DFT results

According to ωB97M-V/SMD//B3LYP-D4, the second intermediate in the aqueous cleavage of the Ge-Ge bond of Ge(OGeH3)2(GeH3)-GeH3 (a cluster model of germanium under its native oxide) by OH⁻ (3 further explicit waters, etchant at 1 mol/L, associative path; at this point: with the bond broken and a new group on the center) has an intrinsic atomic orbital charge on the central Ge of 1.32 e and an intrinsic atomic orbital charge on the leaving Ge of -0.39 e.
At the ωB97M-V/SMD//B3LYP-D4 level, GeH(GeH3)2-GeH3 (Ge cluster model), second transition state of Ge-Ge bond cleavage by NH2O⁻ in aqueous solution (3 further explicit waters, etchant at 1 mol/L, direct path with no adduct; at this point: H transfer) shows an intrinsic atomic orbital charge on the central Ge of 0.53 e and an intrinsic atomic orbital charge on the leaving Ge of -0.02 e.
At the ωB97M-V/SMD//B3LYP-D4 level, the intermediate of Ge-Si bond cleavage by water with NH3 as assisting agent in the SiGe cluster model GeH2(OH)-SiH3, aqueous phase (3 further explicit waters, etchant at 1 mol/L, direct path with no adduct; at this point: with the bond broken and a new group on the center) shows an intrinsic atomic orbital charge on the central Ge of 1.17 e and an intrinsic atomic orbital charge on the leaving Si of -0.29 e.
At the ωB97M-V/SMD//B3LYP-D4 level, the first intermediate in the aqueous oxidation of the Ge-Si bond of Ge(OH)3-SiH3 (a cluster model of SiGe) by H2O2 with HCl (3 further explicit waters, etchant at 1 mol/L, its parts already together, multistep oxidation; at this point: with the bond broken and nothing in its place) shows an intrinsic atomic orbital charge on the central Ge of 0.89 e and an intrinsic atomic orbital charge on the leaving Si of 1.02 e.
According to ωB97M-V/SMD//B3LYP-D4, the second TS in the Ge-Si bond-breaking reaction of the SiGe model cluster GeH2(SiH3)-SiH3 with OH⁻(aq) (2 further explicit waters, etchant at 1 mol/L, direct path with no adduct; at this point: H transfer) has an intrinsic atomic orbital charge on the central Ge of 0.63 e and an intrinsic atomic orbital charge on the leaving Si of 0.03 e.
At the ωB97M-V/SMD//B3LYP-D4 level, TS2 of the aqueous GeH(SiH3)(OH)-SiH3 + H2O reaction assisted by H3PO4 (Ge–Si cleavage, cluster model of SiGe) (3 further explicit waters, etchant at 1 mol/L, direct path with no adduct; at this point: H transfer) shows an intrinsic atomic orbital charge on the central Ge of 0.99 e and an intrinsic atomic orbital charge on the leaving Si of -0.23 e.